Computed values

crystal; symmetry; case; functional; result
TaAl2; P4/mmm; -; WC; "average DOS within approximately ±0.4 eV of the Fermi level 0.631 states/eV per atom; ω_max(Γ) of the simulation cell 351.4 cm⁻¹"
Sr2Ca2SiGeO8; C2; -; MACE-MPA-0 (machine-learned potential); mean atomic volume 15.0 Å3/atom
chalcopyrite MgSnAs2; I-42d; keeping the CdSnAs2 lattice; DFT-r2SCAN; "mean NN distance 2.639 Å; average of the 4 shortest interatomic distances from the Mg site 2.646 Å"
TiMnRhGe; F-43m; +1.6% biaxial (001) strain at constant perpendicular cell length; DFT-HSE06; "mean NN distance 2.594 Å; d_min(Ge–first shell) 2.594 Å; distance from Ge to its farthest first-shell neighbor 2.594 Å"